Calculated properties

Task: estimate the HSE06+D3 result for NO2 (space group P-1).
Answer: distance from O to its farthest first-shell neighbor 1.189 Å